Computed values

Task: estimate the LDA result for Ag2Cu2Ni in Cm.
Answer: calculated E_gap 0.0 eV